First-principles data

At the r2SCAN shifted to the HSE06 gap level, LiErF4 in I41/a shows a zero-frequency electronic refractive index of 1.48, an ε_inf of 2.19, a refractive index n (λ = 589 nm) of 1.49, an optical birefringence (λ → ∞) of 0.011, a 589 nm birefringence of 0.011 and an Abbe number Vd of 110. In experiments on it, the refractive index is 1.464 (scheelite, in the basal plane).
At the r2SCAN+rVV10 level, Ba4GaSb4 in P42/nmc shows a mean atoms-in-molecules (AIM) basin volume for Ba of 30.9 Å^3, a mean atoms-in-molecules (AIM) basin volume for Ga of 18.7 Å^3 and a mean atoms-in-molecules (AIM) basin volume for Sb of 52.9 Å^3.
At the r2SCAN+U level, RuFeBaO6 in P312 shows an ωp of 0.31 eV, an rms Fermi velocity ⟨v_F²⟩^(1/2) of 0.80 ×10⁵ m/s, a resistivity–mean free path product (ρλ) of 445 ×10⁻¹⁶ Ω m², a minimum plasma energy ħω_p of 0.18 eV, a maximum plasma energy ħω_p of 0.36 eV and a product of bulk resistivity and mean free path (ρ0λ) along the optimal axis of 350 ×10⁻¹⁶ Ω m².
According to r2SCAN+rVV10, NaCl-type barium monoselenide has a bulk/shear modulus ratio of 1.73, a longitudinal sound velocity of 3.81 km/s, a transverse sound velocity of 2.18 km/s, a Debye-averaged speed of sound of 2.42 km/s, a TD of 218 K and an amorphous limit of the lattice thermal conductivity of 0.42 W/(m K).
At the r2SCAN level, BaAgAu4 in F-43m shows an interband imaginary permittivity ε″ at 3 eV of 8.2 and an interband imaginary permittivity ε″ at 5 eV of 4.1.
According to r2SCAN, V5RbSe8 in C2/m has a resistivity × MFP, worst axis of 348 ×10⁻¹⁶ Ω m² and a degree of spin polarization of the current of 100 %.
According to r2SCAN+rVV10, SnLiCsS2 in C2/m has a CBM effective mass of 0.46 m₀.
According to r2SCAN, SnNi14Sb in P4/mmm has a mean atoms-in-molecules (AIM) basin volume for Ni of 11.1 Å^3, a mean atoms-in-molecules (AIM) basin volume for Sn of 14.7 Å^3 and a mean atoms-in-molecules (AIM) basin volume for Sb of 16.0 Å^3.